DFT results

Formula, Space group, Functional, Result
O21 Ru6 Sr7, R3, r2SCAN, states at the Fermi level per eV per atom of its element (Sr 4d) 0.007; states at the Fermi level per eV per atom of its element (Ru 4d) 0.27; states at the Fermi level per eV per atom of its element (O 2p) 0.041
Cu1 Nb1 Ni1, P-6m2, r2SCAN, resistivity times mean free path along worst axis 7.95 ×10⁻¹⁶ Ω m²
Na3 Pu3 S8 Sn1, R-3m, r2SCAN, field gradient Vzz (Na) -0.21 ×10²¹ V/m²; field gradient's asymmetry (Na) 0.43; quadrupole coupling size (Na) 0.532 MHz; highest NQR line (Na) 0.274 MHz; field gradient Vzz (Sn) -1.32 ×10²¹ V/m²; field gradient's asymmetry (Sn) 0.00
Ac1 K2 Nb2 O7, I4/mmm, r2SCAN, formation energy -2.95 eV per atom
Al5 Mg1 S8, F-43m, r2SCAN, interband ε2 (0.5 eV) 5.2; interband ε2 (0.75 eV) 2.2; interband ε2 (1 eV) 0.81; interband ε2 (1.25 eV) 0.09; interband ε2 (1.5 eV) 0.16; interband ε2 (2 eV) 0.02
C10H12N6O2, P21/c, HSE06, theoretical band gap 4.36 eV
Ag1 Ca1 Ga1, P-6m2, r2SCAN, "electrons per atom (filled shells, Ag 4d) 9.8; band centre from the Fermi level (filled shells, Ag 4d) -5.02 eV; electrons per atom (filled shells, Ga 4s) 1.6; band centre from the Fermi level (filled shells, Ga 4s) -6.02 eV; electrons per atom (filled shells, Ga 4p) 2.9; band centre from the Fermi level (filled shells, Ga 4p) -1.69 eV"
Pu2Ti2O5S2, I4/mmm, HSE06, theoretical band gap 0.23 eV
Ba3Au4Ga2, C2/m, r2SCAN, mean Bader charge (Ba) 1.31 e; mean Bader charge (Au) -0.97 e; mean Bader charge (Ga) -0.01 e
CeCuOTe, P21/m, r2SCAN, hole mass (along b) 8.3 m_e; hole mass (at 19° from the normal to the bc plane) 11 m_e; hole mass (at 19° from c) 20 m_e
Ge5 Ti1 U3, P63/mcm, r2SCAN, field gradient Vzz (Ti) -2.25 ×10²¹ V/m²; field gradient's asymmetry (Ti) 0.02; quadrupole coupling size (Ti) 13.5 MHz; highest NQR line (Ti) 2.89 MHz
C9H9ClN2O2, P-1, r²SCAN+rVV10 shifted to the HSE06 gap, refractive index at 589 nm (at 16° from a) 1.57; refractive index at 589 nm (at 4° from b) 1.97; refractive index at 589 nm (at 24° from c) 2.37
BiPoI, P3m1, r²SCAN+rVV10, volume 39.2 Å³ per atom
BaIrO2, Cmcm, r2SCAN, theoretical band gap 0.00 eV
Se8 Ta1 V3, P-6m2, r²SCAN+rVV10, magnetic moment 0.14 μB per atom
Ca1 Cu1 Ga4, Cmcm, r2SCAN, resistivity times mean free path along worst axis 16.8 ×10⁻¹⁶ Ω m²
Ti4CuC2S, P-6m2, r2SCAN, plasma frequency 3.00 eV; rms Fermi velocity 3.22 ×10⁵ m/s; resistivity times mean free path 19.2 ×10⁻¹⁶ Ω m²; lowest plasma frequency 2.31 eV; highest plasma frequency 3.29 eV; resistivity times mean free path along best axis 16.4 ×10⁻¹⁶ Ω m²
O12 Rb2 Ru1 U3, R-3m, HSE06, theoretical least direct gap 1.91 eV
Lu2HgS4, Fd-3m, r2SCAN, "band centre from the valence band top (filled shells, S 3p) -2.03 eV"
C3 Ga2 N3 Ti8, P-3m1, r2SCAN, formation energy -1.29 eV per atom
Ag2 Cl1 Se1, P21/c, r2SCAN, electron density of states mass 2.1 m_e; effective density of conduction states at 300 K 7.9e+19 per cm³; distance to the next conduction band 0.21 eV; hole mass 1.0 m_e; hole density of states mass 2.0 m_e; effective density of valence states at 300 K 7.3e+19 per cm³
Rh1 Zn1 Zr4, I422, r2SCAN, mean Bader basin volume (Zr) 19.0 Å³; mean Bader basin volume (Rh) 23.4 Å³; mean Bader basin volume (Zn) 18.9 Å³
Ga1 Ru3 V2, P4/mmm, r2SCAN, reflectance (450 nm) 63 %; reflectance (550 nm) 64 %; reflectance (633 nm) 61 %; reflectance (650 nm) 60 %
Cl8 Fe2 Sc1, Cm, r²SCAN+U+rVV10, energy above hull 107 meV/atom; density 2.56 g/cm³